Simulation summary

NH/TiN(111) (1 ML, bulk-continuation N sites), surface N atom (bonded to H and 3 Ti, and to Al of the adsorbate; donating an H bond to N; 0.2 Å above the adsorbate-free surface's top heavy atom) beside intact adsorbed AlMe2(OiPr), coverage = 1.08/nm2
functional: PBEsol ΔSCF on r2SCAN+rVV10 geometries
remark: its lab check passed, but had no case like this; an idealized termination
BE(N 1s) relative to the Fermi edge with single-line experimental calibration: 397.13 eV
N 1s chemical shift referenced to the substrate's own N 1s line: -0.31 eV

HfO2(-111) (monoclinic, hydroxylated, 2.3 terminal OH nm⁻² + 2.3 bridging OH nm⁻²), N atom (in C12H30N4W; bonded to C and W) of reacted W(NtBu)2(NMe2)2 (turned into C12H31N4OW (with OH from the slab, on Hf and O)), coverage = 0.57/nm2
functional: r2SCAN ΔSCF on r2SCAN+rVV10 geometries
remark: its lab check passed, but had no case like this; other products may be lower
N 1s binding energy (referenced to the vacuum level of the adsorbate-free surface, calibrated to one measured line): 402.47 eV

hydroxylated monoclinic ZrO2(-111), with 4.5 bridging OH per nm², N atom (in C6H18N3Ti; bonded to 2 C and Ti, and to Zr of the surface; one of 2 alike) of the adsorbed product of the step O-H* + Ti(NMe2)4 → O-Ti(NMe2)3* + HNMe2, coverage 0.75 per nm²
functional: r2SCAN ΔSCF on r2SCAN+rVV10 geometries
remark: its lab check passed, but had no case like this; the product may have lower forms
N 1s binding energy (referenced to the vacuum level of the adsorbate-free surface, calibrated to one measured line): 402.55 eV

Si(100)-(2×1):H,OH with one of each on every dimer and all OH along the same edge of the row, N atom (in C16H41HfN4; bonded to H, 2 C and Hf) of reacted Hf(NEt2)4 (turned into C16H41HfN4 (with H from the slab, on O)), coverage = 0.42/nm2
functional: HSE06 ΔSCF on r2SCAN+rVV10 geometries
remark: its lab check passed, but had no case like this; the surface is metastable, as it has a lower form; other products may be lower
N 1s binding energy (referenced to the vacuum level of the adsorbate-free surface, calibrated to one measured line): 404.22 eV

AlN(10-10) with one NH2 on each surface Al atom and one H on each surface N atom, surface N atom (bonded to 3 Al, and to Al of the adsorbate; 1.8 Å below the adsorbate-free surface's top heavy atom) beside the adsorbed product of the step N-AlMe(OiPr)* + N2H4 → N-Al(OiPr)(NHNH2)* + CH4 (earlier: AlMe2(OiPr) monomer binds at N-H and loses Me as CH4), coverage = 1.08/nm2
functional: r2SCAN ΔSCF on r2SCAN+rVV10 geometries
remark: its lab check passed, but had no case like this; the product may have lower forms
N 1s binding energy (referenced to the vacuum level of the adsorbate-free surface, calibrated to one measured line): 400.62 eV
N 1s chemical shift referenced to the substrate's own N 1s line: -0.24 eV
ΔBE_initial(N 1s) vs. substrate peak: -0.41 eV
relaxation contribution to the N 1s chemical shift with respect to the substrate peak: 0.17 eV

clean β-Si3N4(0001) surface, N atom (bonded to 2 C and Hf, and to Si of the surface; one of 2 alike) of intact adsorbed HfCp(NMe2)3, coverage = 0.67/nm2
functional: HSE06 ΔSCF on r2SCAN+rVV10 geometries
remark: its lab check passed, but had no case like this; the surface is metastable, as it has a lower form; partly dissociated, with a bond stretched by over 18%; at best metastable, as a reacted form is lower
N 1s binding energy (referenced to the vacuum level of the adsorbate-free surface, calibrated to one measured line): 404.84 eV
N 1s chemical shift referenced to the substrate's own N 1s line: 2.18 eV

(101) face of alpha-cristobalite SiO2 carrying 4.9 hydroxyls per square nanometre as single silanols, N atom (in C8H17CoN2; bonded to 2 C and Co; accepting an H bond from O; one of 2 alike) of the adsorbed product of the step O-H* + Co(iPr-amd)2 → O-Co(iPr-amd)* + HiPr-amd (iPr-amd = N,N'-diisopropylacetamidinato), coverage = 0.61/nm2
functional: PBEsol ΔSCF on r2SCAN+rVV10 geometries
remark: its lab check passed, but had no case like this; the product may have lower forms
N 1s binding energy (referenced to the vacuum level of the adsorbate-free surface, calibrated to one measured line): 403.45 eV

pristine Mo(110), N atom (bonded to H and 2 C, and to Mo of the surface) of intact adsorbed HNEt2, coverage = 0.89/nm2
functional: PBEsol ΔSCF on r2SCAN+rVV10 geometries
remark: its lab check passed, but had no case like this
BE(N 1s) relative to the Fermi edge with single-line experimental calibration: 399.87 eV

non-crystalline SiO2 layer over a non-crystalline InGaZnO4 underlayer, added N atom (bonded to 1 H at 1.02 Å and 3 In at 2.14 to 2.18 Å; 1.2 Å into the amorphous InGaZnO4 from the interface) at an O vacancy with added NH (charge 0; 1.6 Å into the amorphous InGaZnO4 from the interface) in a stack
functional: PBEsol ΔSCF on HSE06 geometries
remark: atoms' shifts narrowly missed their lab check; one small model of the interface
N 1s peak position (binding energy, amorphous InGaZnO4 VBM at zero, calibrated to one experimental peak): 396.30 eV

α-Al2O3 (0001) (hydroxylated, bridging OH: 15.3 nm⁻²), N atom (in a molecule with no bond to the surface; bonded to 2 H and C; accepting an H bond from O, donating an H bond to O) of intact adsorbed BuNH2, coverage = 0.73/nm2
functional: r2SCAN ΔSCF on r2SCAN+rVV10 geometries
N 1s binding energy (referenced to the vacuum level of the adsorbate-free surface, calibrated to one measured line): 403.86 eV

bare bixbyite In2O3(111), N atom (bonded to 2 C and Si, and to In of the surface) of intact adsorbed SiMe3(NMe2), coverage 0.56 per nm²
functional: HSE06 ΔSCF on r2SCAN+rVV10 geometries
remark: its lab check passed, but had no case like this
N 1s binding energy (referenced to the vacuum level of the adsorbate-free surface, calibrated to one measured line): 404.72 eV

bare GaN(10-10) surface, N atom (in C6H16NSi; bonded to 2 C and Si, and to Ga of the surface) of reacted SiH3(NiPr2) (split into C6H16NSi (on Ga and N) and H (on Ga)), coverage = 1.01/nm2
functional: r2SCAN ΔSCF on r2SCAN+rVV10 geometries
remark: its lab check passed, but had no case like this; other products may be lower
N 1s binding energy (referenced to the vacuum level of the adsorbate-free surface, calibrated to one measured line): 404.39 eV
N 1s chemical shift referenced to the substrate's own N 1s line: 2.60 eV
ΔBE_initial(N 1s) vs. substrate peak: 1.90 eV
relaxation contribution to the N 1s chemical shift with respect to the substrate peak: 0.70 eV

structurally distorted (100)-oriented cubic TaN with a bare surface, surface N atom (bonded to 4 Ta, and to Hf of the adsorbate; 0.2 Å above the adsorbate-free surface's top heavy atom) beside intact adsorbed Hf(NEtMe)4, coverage = 0.65/nm2
functional: RPBE ΔSCF on r2SCAN+rVV10 geometries
remark: its lab check passed, but had no case like this; the thin slab distorts; the surface is metastable, as it has a lower form; the slab is probably too thin, so it may be 0.4 eV off
BE(N 1s) relative to the Fermi edge with single-line experimental calibration: 397.86 eV
N 1s chemical shift referenced to the substrate's own N 1s line: -0.59 eV

bare GaAs(110), N atom (bonded to 2 C and Si) of intact adsorbed SiMe2(NMe2)2, coverage 0.74 per nm²
functional: HSE06 ΔSCF on r2SCAN+rVV10 geometries
remark: its lab check passed, but had no case like this
N 1s binding energy (referenced to the vacuum level of the adsorbate-free surface, calibrated to one measured line): 403.83 eV

monoclinic HfO2(010) between TiN(001) electrodes with 7.5 more O per nm², N atom (bonded to 4 Ti at 1.97 to 2.21 Å; 2.4 Å from the defect's centre; 0.5 Å into the electrode from the electrode's outer plane) at interstitial F (0.6 Å outside the electrode's outer plane) in a stack
functional: PBEsol ΔSCF on r2SCAN geometries
remark: atoms' shifts narrowly missed their lab check; one small model of the interface; includes a wider rearrangement of the stack; atoms move off their sites
N 1s CEBE (zero at EF, scale calibrated to one measured line): 395.83 eV
N 1s core-electron binding energy (CEBE) minus its mean inside the electrode without the defect: -1.47 eV
initial-state term of the N 1s XPS chemical shift, measured from the mean peak position within the electrode of the model without the defect: -1.36 eV
N 1s CLS, final-state part (ref. electrode interior mean, no defect): -0.11 eV

pristine Cu(111), N atom (in C4H12N2Ti; bonded to 2 C and Ti; one of 2 alike) of the adsorbed product of the step Ti(NMe2)3* → Ti(NMe2)2* + NMe2* (earlier: Ti(NMe2)4 dissociates at its bond to NMe2), coverage = 1.14/nm2
functional: r2SCAN ΔSCF on r2SCAN+rVV10 geometries
remark: its lab check passed, but had no case like this; the product may have lower forms; the hole is probably overscreened in this small cell
BE(N 1s) relative to the Fermi edge with single-line experimental calibration: 398.07 eV